Calculated properties

harmonic transition-state theory on rev-vdW-DF2 predicts that the reaction Ru(C2H5)Cp(CO)2* → Ru(C2H5)(CO)2* + (Cp)* on Ru(10-15) precovered with 8.9 NH per nm² (1.69 nm² cell) (remark: this method missed its lab check on clean surfaces' barriers; the barrier may be too high, as the path starts above the reactants' lowest state; only an estimate, as no saddle converged; may be too fast, as any rise to the separated fragments isn't counted) has a log10 of the rate constant of the forward reaction in s⁻¹ at 200 °C of -11.7, a log10 of the rate constant of the forward reaction in s⁻¹ at 300 °C of -6.9, a log10 of the rate constant of the forward reaction in s⁻¹ at 400 °C of -3.5 and a log10(reaction probability per collision from the gas) at 300 °C, site blocking by the layer ignored of -12.8. harmonic transition-state theory on r²SCAN+rVV10//rev-vdW-DF2 predicts that the reaction Ir(EtCp)(cod)* → Ir(cyclo[CCH2CH2CHCHCH2CH2CH])(EtCp)* + H* on Ir(211) precovered with 7.7 CO per nm² (1.82 nm² cell, cod: 1,5-cyclooctadiene) (remark: the same calculation in rev-vdW-DF2 missed its lab check on clean surfaces' barriers; the barrier may be too high, as the path starts above the reactants' lowest state; may be too fast, as any rise to the separated fragments isn't counted) has a log10 of the rate constant of the forward reaction in s⁻¹ at 200 °C of -4.0, a log10 of the rate constant of the forward reaction in s⁻¹ at 300 °C of -1.1 and a log10 of the rate constant of the forward reaction in s⁻¹ at 400 °C of 0.9. harmonic transition-state theory on rev-vdW-DF2 gives the surface reaction Mo(PF3)5(ads) → Mo(PF3)4(ads) + PF3(ads) on Mo/N-terminated β-Mo2N(001) (remark: this method missed its lab check on barriers; the path may rise further; a lower path, on which other bonds change too, may exist; only an estimate, as no saddle converged) a log10 of the rate constant of the forward reaction in s⁻¹ at 200 °C of 6.1, a log10 of the rate constant of the forward reaction in s⁻¹ at 300 °C of 7.2, a log10 of the rate constant of the forward reaction in s⁻¹ at 400 °C of 8.0 and a log10 of the backward rate constant in site⁻¹ s⁻¹ at 300 °C and unit coverages of -6.1. harmonic transition-state theory on RPBE//rev-vdW-DF2 predicts that the reaction Cu(P(CH3)3)(acac)* → Cu(CH3C(O)CHC(CH2)O)(P(CH3)3)* + H* on Al-terminated θ-CuAl2(001) precovered with 5.5 CH3 per nm² (1.83 nm² cell, acac: acetylacetonate) (remark: the surface itself rearranges; the layer rearranges into a higher form than its reference, and a lower one may exist; it may split as it lands; may be too fast, as any rise to the separated fragments isn't counted; the reactant is unbound in this method, so this means little) has a log10 of the rate constant of the forward reaction in s⁻¹ at 200 °C of -1.4, a log10 of the rate constant of the forward reaction in s⁻¹ at 300 °C of 1.2 and a log10 of the rate constant of the forward reaction in s⁻¹ at 400 °C of 3.0. harmonic transition-state theory on optB88-vdW//rev-vdW-DF2 gives the elementary step CH2C(CH2)N* → CH2C(CH)N* + H* on the Al/Cu-terminated η2-CuAl(001) surface, with cell axes ordered b < c < a (remark: the same calculation in rev-vdW-DF2 missed its lab check on barriers) a log10 of the rate constant of the forward reaction in s⁻¹ at 200 °C of -6.9, a log10 of the rate constant of the forward reaction in s⁻¹ at 300 °C of -3.4 and a log10 of the rate constant of the forward reaction in s⁻¹ at 400 °C of -0.9. harmonic transition-state theory on RPBE//rev-vdW-DF2 predicts that the reaction Al(CH3CH(CH2)CH3)2(iPr-amd)* → Al(CH3CH(CH2)CH3)2* + iPr-amd* on Al-terminated Ni2Al3(10-11) (iPr-amd: N,N'-diisopropylacetamidinate) (remark: the barrier may be far too high, as the path may not begin at the reactant's lowest pose; the reactant is unbound in this method, so this means little) has a log10 of the rate constant of the forward reaction in s⁻¹ at 200 °C of 10.9, a log10 of the rate constant of the forward reaction in s⁻¹ at 300 °C of 11.5 and a log10 of the rate constant of the forward reaction in s⁻¹ at 400 °C of 11.9. harmonic transition-state theory on RPBE//rev-vdW-DF2 gives *CCCHO → *CHCC + *O over Rh(100) a log10 of the rate constant of the forward reaction in s⁻¹ at 200 °C of 0.0, a log10 of the rate constant of the forward reaction in s⁻¹ at 300 °C of 2.4, a log10 of the rate constant of the forward reaction in s⁻¹ at 400 °C of 4.0 and a log10 of the backward rate constant in site⁻¹ s⁻¹ at 300 °C and unit coverages of 6.0. harmonic transition-state theory on rev-vdW-DF2 predicts that the reaction SiH4* → SiH3* + H* on Si/Ti-terminated C54-TiSi2(131) (axes a < b < c) (remark: this method missed its lab check on barriers) has a log10 of the rate constant of the forward reaction in s⁻¹ at 200 °C of 12.8, a log10 of the rate constant of the forward reaction in s⁻¹ at 300 °C of 12.9, a log10 of the rate constant of the forward reaction in s⁻¹ at 400 °C of 13.0, a log10 of the backward rate constant in site⁻¹ s⁻¹ at 300 °C and unit coverages of 7.9 and a log10 of the reactive sticking coefficient at 300 °C of 0.0. harmonic transition-state theory on optB88-vdW//rev-vdW-DF2 gives the reaction ZrCpCl3* + Al(CH3)3* → Al(CH3)3Cl* + ZrCpCl2* on Al-terminated D023-ZrAl3(110) (remark: the same calculation in rev-vdW-DF2 missed its lab check on barriers; only an estimate, as no saddle converged) a log10 of the forward rate constant in s⁻¹ at 200 °C, per site at unit coverages of 6.4, a log10 of the forward rate constant in s⁻¹ at 300 °C, per site at unit coverages of 7.5, a log10 of the forward rate constant in s⁻¹ at 400 °C, per site at unit coverages of 8.3 and a log10 of the backward rate constant in site⁻¹ s⁻¹ at 300 °C and unit coverages of 6.8. harmonic transition-state theory on rev-vdW-DF2 gives SiH3N(CH3)2(ads) → N(CH3)2(ads) + SiH3(ads) on Si-terminated MoSi2(112) (tetragonal phase) precovered with 5.6×10¹⁴ I atoms/cm² (slab area 1.24 × 10⁻¹⁴ cm² per cell) (remark: this method missed its lab check on clean surfaces' barriers; the surface itself rearranges; the layer rearranges into a higher form than its reference, and a lower one may exist; the search may have missed a lower arrangement of the layer; may be too fast, as any rise to the separated fragments isn't counted) a log10 of the rate constant of the forward reaction in s⁻¹ at 200 °C of -0.4, a log10 of the rate constant of the forward reaction in s⁻¹ at 300 °C of 1.9, a log10 of the rate constant of the forward reaction in s⁻¹ at 400 °C of 3.5 and a log10(reaction probability per collision from the gas) at 300 °C, site blocking by the layer ignored of -14.4. harmonic transition-state theory on rev-vdW-DF2 predicts that the reaction Mo(CH2CHCH2)Cp(CO)2* → Mo(cyclo[CCHCHCHCH])(CH2CHCH2)(CO)2* + H* on Mo(321) precovered with 1.8 (Cp) per nm² (1.67 nm² cell) (remark: this method missed its lab check on clean surfaces' barriers; an adsorbate's ring lies on the surface, and has nearly left its metal; it may split as it lands; may be too fast, as any rise to the separated fragments isn't counted) has a log10 of the rate constant of the forward reaction in s⁻¹ at 200 °C of 4.6, a log10 of the rate constant of the forward reaction in s⁻¹ at 300 °C of 6.1 and a log10 of the rate constant of the forward reaction in s⁻¹ at 400 °C of 7.1. harmonic transition-state theory on RPBE//rev-vdW-DF2 predicts that Si2Cl6* → SiCl2SiCl3* + Cl* on Mo3Si(110), Si-terminated, 3.0 PF3 nm⁻² precoverage (slab area 1.35 × 10⁻¹⁴ cm² per cell) (remark: the layer rearranges into a higher form than its reference, and a lower one may exist; may be too fast, as any rise to the separated fragments isn't counted; the reactant is unbound in this method, so this means little) has a log10 of the rate constant of the forward reaction in s⁻¹ at 200 °C of -6.7, a log10 of the rate constant of the forward reaction in s⁻¹ at 300 °C of -3.5 and a log10 of the rate constant of the forward reaction in s⁻¹ at 400 °C of -1.3.